First-principles data

Crystal & Space group & Theory & Calculated VBM–CBM gap [eV] \\
\hline
FeRhPdGa & F-43m & LDA & 0.00 \\
InGa4Al2N7 & R3m & PBEsol & 0.97 \\